optB86b-vdW on r2SCAN geometries run on VN [P-6m2], dissolved In, rich limits set by the pure elements or spontaneous vacancies, ignoring other compounds (remark: not checked against measurements; a structure wasn't relaxed in its final electronic state) finished: equilibrium interstitial diffusion activation energy Q in the V-rich limit, measured from its lowest-energy site = 10.59 eV, equilibrium interstitial diffusion activation energy Q in the N-rich limit, measured from its lowest-energy site = 13.33 eV
r2SCAN ΔSCF on r2SCAN+rVV10 geometries run on NiSi(010) (clean surface, Pnma indexing, b = shortest axis), O atom (bonded to C and Ti, and to Ni of the surface) of intact adsorbed Ti(OiPr)4, coverage 0.44 per nm² (remark: its lab check passed, but had no case like this; the thin slab distorts; the surface is metastable, as it has a lower form; partly dissociated, with a bond stretched by over 18%) finished: O 1s binding energy (referenced to the Fermi level, calibrated to one measured line) = 531.40 eV
r2SCAN ΔSCF on r2SCAN+rVV10 geometries run on Si0.5Ge0.5(100)(2×1) surface with one hydrogen atom bonded to each end of every dimer, C atom (in C6H18N3Sn; bonded to 3 H and N; one of 6 alike) of the adsorbed product of the step Si-H* + Sn(NMe2)4 → Si-Sn(NMe2)3* + HNMe2, coverage 0.82 per nm² (remark: not checked against measurements; one random arrangement of the alloy; the product may have lower forms) finished: carbon 1s binding energy minus that of carbon bonded to 3 hydrogen atoms and one nitrogen atom in gaseous Sn(NMe2)4 = -1.13 eV, initial-state contribution to the C 1s core-level shift relative to C bonded to 3 H and N in gas-phase Sn(NMe2)4 = 0.03 eV, ΔBE_FS(C 1s) vs. C bonded to 3 H and N in gas-phase Sn(N(CH3)2)4 = -1.16 eV
RPBE on rescaled r2SCAN geometries run on Mo [Im-3m, cubic], (100) cleavage through a layer of substitutional V on Mo sites, 2.52 V per nm² or 1 per 4 primitive cells of the plane, neutral cell, cut between atomic planes 1.58 Å apart (remark: not checked against measurements; may be of another magnetic state) finished: relaxed work of separation W_sep (both surfaces combined) = 6.04 J/m2
ωB97X-D3(BJ) run on vapor-phase conversion of Cu(acac)2 and Al(C2H5)3 into Cu(C2H5)(acac) and Al(C2H5)2(acac) via exchange of ligands, acac: acetylacetonate finished: transition-state entropy at 298 K and 1 bar (relative to the separated reactants, doublet path, step 1 of 2) = -223.8 J/(mol K), zero-point contribution to the transition-state enthalpy (relative to the separated reactants, doublet path, step 1 of 2) = 8.0 kJ/mol
r2SCAN run on alpha-quartz GeO2, O monovacancy adjacent to F replacing O, charge +1 finished: Q_Ge (Bader, single atom at r = 3.3 Å from the defect centre) = 2.56 e, Q_O (Bader, single atom at r = 3.4 Å from the defect centre) = -1.24 e, Q_O (Bader, single atom at r = 3.5 Å from the defect centre) = -1.25 e, Q_O (Bader, single atom at r = 3.7 Å from the defect centre) = -1.23 e, Q_O (Bader, single atom at r = 4.0 Å from the defect centre) = -1.23 e, Q_O (Bader, single atom at r = 4.1 Å from the defect centre) = -1.27 e
LAK on r2SCAN geometries run on amorphous Ga-Zn-O with Ga:Zn = 1:1, O atom (bonded to 2 Ga and 2 Zn; 3.12 Å from the defect) (the higher in coupling of 2 such) at an O vacancy holding two H (charge 0; as two H on metals; the missing O was bonded to 2 Ga and 1 Zn; nearest metals Ga at 1.8 Å, Ga at 1.9 Å, Zn at 2.4 Å, Zn at 2.6 Å and Ga at 3.4 Å) (remark: such values missed their lab check; a learned potential made the glass; includes a lasting rearrangement of the glass) finished: electric quadrupole coupling constant C_Q of the O-17 nucleus = 3.31 MHz
PBEsol on HSE06 geometries run on GaN, Sc replacing Ga adjacent to Li replacing Ga, charge 0, spin 1, about Cs symmetry, nucleus: Ga with 4 N at 1.89 to 1.97 Å, 3.29 Å from the atom with the most spin, mean of 2 alike (remark: the isotropic part lacks core polarization) finished: Fermi contact term for ⁶⁹Ga = -13.7 MHz, axial hyperfine coupling constant b of ⁶⁹Ga (with A∥ = a + 2b) = 0.59 MHz
HSE06 on r2SCAN geometries run on amorphous In-Zn-O with In:Zn = 5:1, O atom (bonded to 4 In; 2.73 Å from the defect) at an O vacancy with one H 2.8 Å away (charge -1; as H on metal; the missing O was bonded to 2 In and 1 Zn; the metals nearest to the vacant site are In at 1.8 Å, Zn at 1.9 Å, In at 2.5 Å, Zn at 2.7 Å and In at 3.6 Å) (remark: such values missed their lab check; a learned potential made the glass; it may ionize in a larger cell; metals trap two of the electrons, and in HSE06 such forms are almost never as stable as charge +1) finished: electric quadrupole coupling constant C_Q of the O-17 nucleus = 2.26 MHz
RPBE run on AlV2C [P63/mmc, hexagonal], MAX-phase structure, in shear on (10-10) along [-12-10], other stresses relaxed (remark: the same calculation in r2SCAN missed its lab check) finished: theoretical strength in shear τth (first local maximum of the Cauchy stress) = 22.6 GPa
r2SCAN+rVV10 run on Zr(NMe2)4 adsorbed on Si(100)-(2×1), with one NH2 and one H on each dimer, and every NH2 on the same side of the row, coverage 0.85 per nm², intact finished: slab deformation energy = 0.21 eV, adsorbate distortion energy = 0.49 eV, E_int between the deformed adsorbate and surface = -1.62 eV, adsorption energy contribution from nonlocal vdW correlation = -0.62 eV
LDA run on ZrO2, tetragonal, S.G. P42/nmc, C on 1.56% of anion sites, compensating O vacancies on 1.56% of O sites, stress-free, Zr32CO62 cell (remark: the same calculation in r2SCAN+rVV10 missed its lab check) finished: energy difference from the polar Pca2_1 phase, E − E(Pca2_1) = -14.8 meV per formula unit